Simulation summary

When the recoil ejection of SiH from the surface of initially bare Si(100), with buckled dimers (p(2×2)), then modified (added H: 3.4 per nm²) (kick along the outward normal to the group SiH as a whole, which has 3 Si-Si bonds to the surface and whose Si lies 1.39 Å below the highest atom, 1.18 nm² cell at 0 K, one trajectory after a recoil of 9.649 eV) is calculated with r²SCAN molecular dynamics, the rise of the SiH (at 76.25 fs) is 3.52 Å, the rise of the SiH (at 94.46 fs) is 4.01 Å and the rise of the SiH (at 115.8 fs) is 4.51 Å.